DFT results

We ran DFT-r2SCAN on CaYPd4 [F-43m] and found that its interband ε2 (0.5 eV) is 56, its interband ε2 (0.75 eV) is 52, its interband ε2 (1 eV) is 39, its interband ε2 (1.25 eV) is 26, its interband ε2 (1.5 eV) is 29 and its interband ε2 (2 eV) is 17.
When Rh3S8 [R-3] is calculated with DFT-r2SCAN, the interband ε2 (3 eV) is 12 and the interband ε2 (5 eV) is 8.1.
We ran r2SCAN+rVV10 on C8H7Cl4N2O2 [P21/m] and found that its interband ε2 (0.5 eV) is 0.00, its interband ε2 (0.75 eV) is 0.00, its interband ε2 (1 eV) is 0.00, its interband ε2 (1.25 eV) is 0.00, its interband ε2 (1.5 eV) is 0.00 and its interband ε2 (2 eV) is 0.01.
We ran DFT-r2SCAN on La6N3SeS2 [C2/m] and found that its interband ε2 (3 eV) is 3.8 and its interband ε2 (5 eV) is 7.8.
When InRh4Te8 [F-43m] is calculated with r2SCAN+rVV10, the interband ε2 (0.5 eV) is 10, the interband ε2 (0.75 eV) is 25, the interband ε2 (1 eV) is 14, the interband ε2 (1.25 eV) is 19, the interband ε2 (1.5 eV) is 18 and the interband ε2 (2 eV) is 15.
When Rb2Sn2BiP [P3m1] is calculated with r2SCAN+rVV10, the interband ε2 (0.5 eV) is 0.58, the interband ε2 (0.75 eV) is 2.0, the interband ε2 (1 eV) is 1.8, the interband ε2 (1.25 eV) is 2.9, the interband ε2 (1.5 eV) is 4.3 and the interband ε2 (2 eV) is 5.9.
When MgMnCu4In2 [P4/mmm] is calculated with DFT-r2SCAN, the interband ε2 (3 eV) is 16 and the interband ε2 (5 eV) is 5.8.
When Ba2IrPtGe [P4/nmm] is calculated with DFT-r2SCAN, the interband ε2 (3 eV) is 14 and the interband ε2 (5 eV) is 6.1.
When ScSn2 [Cmmm] is calculated with DFT-r2SCAN, the interband ε2 (0.5 eV) is 65, the interband ε2 (0.75 eV) is 64, the interband ε2 (1 eV) is 45, the interband ε2 (1.25 eV) is 29, the interband ε2 (1.5 eV) is 27 and the interband ε2 (2 eV) is 26.
When LaIrCuSi2 [I-4m2] is calculated with DFT-r2SCAN, the interband ε2 (3 eV) is 10 and the interband ε2 (5 eV) is 8.3.
We ran DFT-r2SCAN on Y6Pt5Au [Cmmm] and found that its interband ε2 (0.5 eV) is 17, its interband ε2 (0.75 eV) is 6.4, its interband ε2 (1 eV) is 4.3, its interband ε2 (1.25 eV) is 4.2, its interband ε2 (1.5 eV) is 5.8 and its interband ε2 (2 eV) is 9.2.
We ran DFT-r2SCAN on CaLaZn4 [Imm2] and found that its interband ε2 (3 eV) is 7.2 and its interband ε2 (5 eV) is 6.3.
We ran DFT-r2SCAN on Zr2InC MAX phase and found that its interband ε2 (3 eV) is 12 and its interband ε2 (5 eV) is 11.
When La2CoGaC [P4/mmm] is calculated with DFT-r2SCAN, the interband ε2 (3 eV) is 9.4 and the interband ε2 (5 eV) is 6.2.
When Mg3Ni7As4 [C2/m] is calculated with DFT-r2SCAN, the interband ε2 (3 eV) is 12 and the interband ε2 (5 eV) is 7.1.
When Ba2Pt4InBi3 [P-4m2] is calculated with r2SCAN+rVV10, the interband ε2 (3 eV) is 9.1 and the interband ε2 (5 eV) is 8.1.